Calculated properties

According to PBE, lead hafnate (PbHfO3) (space group #99) has an a-axis length of 4.146 Å, a c-axis length of 4.221 Å, a theoretical density of 9.924 g/cc, a mean distance to the closest neighbouring atom of 2.155 Å and a mean nearest-neighbour distance of Hf of 1.998 Å.